formula; space group; method; shear modulus [GPa]; Young's modulus [GPa]; Poisson ratio; density [g/cm³]; hydrostatic bulk modulus [GPa]; universal anisotropy index
Mo2La2Ge2C; C2/m, #12; r2SCAN; 57.3; 146; 0.28; 7.39; 107; 0.79
RhAcH6; R-3m, #166; r2SCAN; 41.8; 103; 0.23; 6.89; 64.2; 0.17
Zn2Au3Y; P6_3/mmc, #194; r2SCAN; 30.6; 84.1; 0.37; 12.1; 109; 0.23
Hf3Ni4Bi2Sb2; I-42m; r2SCAN; 65.4; 165; 0.26; 10.6; 114; 0.03
Fe8MnHf3; R3m, #160; r2SCAN; 93.2; 233; 0.25; 10.2; 154; 0.10
ordered Mg0.75Hg0.25Se; P-43m, #215; r²SCAN+rVV10; 15.8; 43.0; 0.36; 4.58; 51.1; 1.3
PdPt2B2; Cc; r2SCAN; 74.4; 201; 0.35; 14.1; 225; 1.2
Fr2TeO2F4; C2/m, #12; r2SCAN; 9.9; 25.9; 0.31; 6.12; 21.2; 1.1
Zn2CaSr2Ge2; R-3m, #166; r²SCAN+rVV10; 24.6; 60.9; 0.24; 4.21; 36.8; 2.4
K3VO(CO3)(O2)2; Cm; r2SCAN; 14.6; 38.0; 0.30; 2.66; 31.1; 0.55
Ba2Se3O8; P-1, #2; r2SCAN; 11.1; 29.1; 0.31; 4.25; 23.7; 1.6
V2NiTe6; C2/m, #12; r²SCAN+rVV10; 15.1; 39.5; 0.31; 6.80; 30.9; 2.2
BiTi3Te; P2_1/m, #11; r2SCAN; 36.3; 91.0; 0.25; 7.34; 54.6; 1.1
alpha-titanium nitride iodide; -; r²SCAN+rVV10; 33.1; 80.9; 0.22; 5.02; 33.3; 5.3
PdPtGe2; Pmn21; r2SCAN; 59.5; 157; 0.32; 11.4; 148; 0.53
SnRuCe; C2/m, #12; r2SCAN; 42.9; 111; 0.29; 8.71; 85.0; 0.39